Within r2SCAN+rVV10 with HSE06 band edges, LaZn(110) (Pm-3m) on ZnS(110) (F-43m) (remark: this method failed a lab check: a barrier's change between two metals on one substrate) is found to have an n-type SBH of 1.04 eV and a p-type SBH of 2.36 eV.
The (021) surface of TmNi2RuBe2 [Cmmm] (no spin) was studied in DFT (LDA), where its work function φ equals 4.40 eV.
Ir3CoRe3Hf [No. 187] was studied in DFT-r2SCAN, where its bulk modulus B0 equals 301 GPa.
Within DFT (LDA), Be2Ni3Zr (010) [No. 65] (spin polarisation off) is found to have a surface formation energy of 2.49 J/m^2.
Within r2SCAN+rVV10, a two-layer NaI(H2O)2 slab (remark: this method failed a lab check: normal stiffness) is found to have a perpendicular interlayer spring constant per unit area (k⊥) of 54.5 GPa/nm.
Within r2SCAN+rVV10, P21/c ZrO2(110) on P63/m PrBr3(11-20) is found to have a work of separation (WoS) of 0.277 J/m^2, a shortest interatomic distance across the interface of 3.01 Å and an interfacial dipole of 0.243 eV.
Within r2SCAN+rVV10 with HSE06 band edges, a film of MgF2(100) (P42/mnm) on In2Ge2O7(111) (C2/m), coincidence cell 2 is found to have a VBM of MgF2 relative to In2Ge2O7 of -3.03 eV and a CBM of MgF2 relative to In2Ge2O7 of 2.72 eV.
Within r2SCAN+rVV10 with HSE06 band edges, a film of ScN(100) (Fm-3m) on MgSiN2(100) (Pna21), coincidence cell 2 is found to have a VBM of ScN relative to MgSiN2 of 1.01 eV and a CBM of ScN relative to MgSiN2 of -3.65 eV.
a film of SiO2(01-11) (P3221) on CdSnP2(110) (I-42d) was studied in r2SCAN+rVV10 with HSE06 band edges, where its VBM of SiO2 relative to CdSnP2 equals -3.68 eV and its CBM of SiO2 relative to CdSnP2 equals 2.99 eV.
Ir6Er2B [No. 225] was studied in DFT-PBEsol (remark: 4f moments left out), where its net spin moment equals 0.00 μB per atom.
Within r2SCAN+rVV10 with HSE06 band edges, Pt(111) (Fm-3m) on TeO3(0001) (R-3c) (remark: this method failed a lab check: a barrier's change between two metals on one substrate) is found to have an n-type SBH of 0.321 eV and a p-type SBH of 2.83 eV.
Within r2SCAN+rVV10, Cu(110) (Fm-3m) deposited on AlSb(110) (F-43m) (remark: this method failed a lab check: work of separation) is found to have a work of separation (WoS) of 2.20 J/m^2.
the HfS2/BiOI vdW heterojunction was studied in HSE06 with r2SCAN's spin-orbit shift, where its calculated band gap of BiOI equals 2.01 eV and its calculated band gap of HfS2 equals 2.01 eV.
P41212 Ti5Si4(001) on Fm-3m Rb2S(111) was studied in r2SCAN+rVV10 (remark: this method failed a lab check: work of separation), where its work of separation (WoS) equals 0.866 J/m^2.
Na(100) (Im-3m) deposited on ZnSb2O6(100) (P42/mnm) was studied in r2SCAN+rVV10, where its shortest interatomic distance across the interface equals 2.15 Å and its interfacial dipole equals -3.48 eV.
Within r2SCAN+rVV10, Y5Si3(0001) (P63/mcm) deposited on PdCoO2(0001) (R-3m) is found to have a work of separation (WoS) of 4.93 J/m^2, a shortest interatomic distance across the interface of 2.16 Å and a contact potential difference V_CPD of -5.48 eV.
SnTl3Ca4 [No. 123] was studied in DFT-r2SCAN, where its bulk modulus B0 equals 38 GPa.
Bi2Te3 on antimonene was studied in r2SCAN+rVV10 with HSE06 band edges (remark: unreliable, as it has next to no gap; this method failed a lab check: barrier for holes), where its VBM of antimonene relative to Bi2Te3 equals 0.696 eV.
P-3m1 Ti2O(01-11) on P63mc InN(10-10) was studied in r2SCAN+rVV10 (remark: this method failed a lab check: work of separation), where its work of separation (WoS) equals 3.22 J/m^2.
Within r2SCAN+rVV10, SrCl2(111) (Fm-3m) deposited on MoS2(0001) (P63/mmc), coincidence cell 2 is found to have a work of separation (WoS) of 0.196 J/m^2, a shortest interatomic distance across the interface of 3.33 Å and an interfacial dipole of -0.00464 eV.
Within r2SCAN+rVV10, P63/mcm Ti5Si3(10-10) on Imma Zn2SnO4(100) [spinel (110)] is found to have a shortest interatomic distance across the interface of 1.89 Å and an interfacial dipole of -0.371 eV.
Within DFT-r2SCAN, Al3Hf5N [No. 193] is found to have a formation energy per atom of -0.74 eV atom⁻¹.
MoHfC2 [No. 194] was studied in DFT-r2SCAN, where its rigidity modulus equals 210 GPa and its E equals 512 GPa.
Within a dielectric-dependent hybrid + SOC, the β-Al0.5In0.25Ga1.25O3–β-AlIn0.25Ga0.75O3 heterointerface, strained to β-Ga2O3 (001) (remark: this method failed a lab check: barrier for holes) is found to have a VBM of β-Al0.5In0.25Ga1.25O3 relative to β-AlIn0.25Ga0.75O3 of 0.199 eV.